| Compound | System | Method | Remark | Result |
|---|---|---|---|---|
| hydrogenated amorphous silicon carbonitride (SiCN:H) with 21% H (modelled as Si46N32C26H28) | reaction Si-N + HF → Si-F + H-N of one molecule with one Si-N bond, at one 1.79 Å bond picked for a low product, with the attacked Si bonded to 1 H and 3 N, and the leaving N to 3 Si at angles of 89° and 120° to the bond, in the product | r2SCAN+rVV10 | the glass is a bond-switching model | distance from the attacked Si to the leaving N 3.54 Å; distance from the attacked Si to the molecule's F 1.62 Å; distance from the molecule's F to the transferred H 3.91 Å; distance from the leaving N to the transferred H 1.03 Å |
| a-SiN:H with 20 at.% H (Si₄₄N₆₂H₂₆ model) | reaction Si-N + CH3OH → Si-OCH3 + H-N of one molecule with one Si-N bond, at one 1.79 Å bond picked for a low transition state and for a low product, with the attacked Si bonded to 1 H and 3 N, and the leaving N to 1 H and 2 Si at angles of 109° and 136° to the bond, in the product | r2SCAN+rVV10 | the glass is a bond-switching model; the molecule falls apart with next to no barrier | distance from the attacked Si to the leaving N 2.60 Å; distance from the attacked Si to the molecule's O 1.65 Å; distance from the molecule's O to the transferred H 2.69 Å; distance from the leaving N to the transferred H 1.02 Å |
| amorphous Si₃N₄ network | reaction Si-N + HCl → Si-Cl + H-N of one molecule with one Si-N bond, at one typical 1.65 Å bond of the attacked SiN4 unit, leaving N shared by 2 Si with a bond angle of 129°, product-state values | r2SCAN+rVV10 | a learned potential made the glass; other bonds change too; the molecule splits at another bond first; the attacked bond doesn't fully break | distance from the attacked Si to the leaving N 1.72 Å; distance from the attacked Si to the molecule's Cl 2.23 Å; distance from the molecule's Cl to the transferred H 2.37 Å; distance from the leaving N to the transferred H 1.01 Å |
| amorphous SiOCN with 11% H (modelled as Si40O40N18C10H14) | reaction Si-N + HCl → Si-Cl + H-N of one molecule with one Si-N bond, at one 1.74 Å bond picked as typical, with the attacked Si bonded to 3 O and 1 N, and the leaving N to 1 H and 2 Si at angles of 107° and 139° to the bond, with the molecule beside it, before it reacts | r2SCAN+rVV10 | the glass is a bond-switching model | distance from the attacked Si to the leaving N 1.74 Å; distance from the attacked Si to the molecule's Cl 3.95 Å; distance from the molecule's Cl to the transferred H 1.30 Å; distance from the leaving N to the transferred H 4.20 Å |
| amorphous Si₂N₂O network | reaction Si-N + H2 → Si-H + H-N of one molecule with one Si-N bond, in the product formed at one 1.77 Å bond chosen for its low-lying saddle point, between the attacked Si (bonded to 4 N) and the leaving N (bonded to 3 Si, at 120° and 132° to the bond) | r2SCAN+rVV10 | a learned potential made the glass | distance from the attacked Si to the leaving N 2.84 Å; distance from the attacked Si to the molecule's attacking H 1.45 Å; distance from the molecule's attacking H to the transferred H 1.96 Å; distance from the leaving N to the transferred H 1.02 Å |
| amorphous SiBCN containing 8 atomic percent hydrogen (modeled as Si₂₈B₂₄N₅₄C₈H₁₀) | reaction Si-N + NH3 → Si-NH2 + H-N of one molecule with one Si-N bond, at one 1.71 Å bond picked for a low transition state, with the attacked Si bonded to 2 N and 1 C, and the leaving N to 3 Si at angles of 112° and 114° to the bond, in the product | r2SCAN+rVV10 | the glass is a bond-switching model; the attacked bond doesn't fully break | distance from the attacked Si to the leaving N 1.91 Å; distance from the attacked Si to the molecule's N 1.73 Å; distance from the molecule's N to the transferred H 2.24 Å; distance from the leaving N to the transferred H 1.04 Å |
| hydrogenated amorphous silicon carbonitride (SiCN:H) with 39% H (modelled as Si36N22C28H54) | reaction Si-N + HF → Si-F + H-N of one molecule with one Si-N bond, at one 1.73 Å bond picked as typical, with the attacked Si bonded to 1 H and 3 N, and the leaving N to 3 Si at angles of 100° and 131° to the bond, with the molecule beside it, before it reacts | r2SCAN+rVV10 | the glass is a bond-switching model | distance from the attacked Si to the leaving N 1.72 Å; distance from the attacked Si to the molecule's F 3.38 Å; distance from the molecule's F to the transferred H 0.99 Å; distance from the leaving N to the transferred H 3.02 Å |